Simulation summary

crystal & case & theory & remark & infrared intensity (per cell, summed over both in-plane directions) [km/mol] \\
\hline
β-Si3N4(0001) with 6.0 Si-H and 6.0 NH per nm² & band of the N-H stretch of NH bonded to two Si (9 modes per cell), A_cell = 1.5 nm² & GGA-PBEsol & not checked against measurements; rough, from few k-points & 30 \\